Zn2BeS3 in Cc, substitutional phosphorus on the sulfur site (P(S)) by r2SCAN+rVV10, against HSE06's band edges → defect's deepest level, from the nearer band edge 1.22 eV, defect's acceptor level, above the valence-band top 1.22 eV, defect's classical barrier to capture 4.72 eV, peak energy of the acceptor's emission 2.60 eV
rutile PdF2 in P4_2/mnm, (101)-oriented surface, slab: large by the study of adsorption in HSE06 (starting from r2SCAN's structures) → adsorption energy of H2O by HSE06 -0.94 eV